Calculated properties

binary-encounter-Bethe (BEB) theory on G0W0 levels//ωB97X-D3(BJ) gives gaseous ZrOI (name: iodooxozirconium) (remark: not checked against measurements) a total electron ionization (EI) cross-section maximum of 12.9 Å² and an electron impact energy at maximum σ_ion of 60 eV.